Calculated properties

| compound | system | functional | remark | core-level Zn 2p binding-energy shift (relative to its element's mean in the defect-free film) [eV] |
|---|---|---|---|---|
| amorphous In-Zn mixed oxide with a molar In-to-Zn ratio of 1:2 | Zn atom (neighbours O at 1.86, 1.94, 1.98 and 2.23 Å; nearest metal Zn at 2.79 Å; 2.59 Å from the defect) at interstitial H (charge +1; as a hydroxyl; nearest metals Zn at 2.4 Å, Zn at 2.6 Å, Zn at 2.6 Å, In at 2.7 Å and Zn at 2.8 Å) | LAK ΔSCF on r2SCAN geometries | not checked against measurements; a learned potential made the glass; without the cell's charged background, about 0.2 eV higher per unit of positive charge | 0.53 |